ZrAg2Sr2S5 in C2/m, neutral Sr vacancy (V_Sr), 30-site supercell | r²SCAN | mean outward shift of the defect site's first shell of neighbours 0.160 Å | largest shift of a host atom 0.731 Å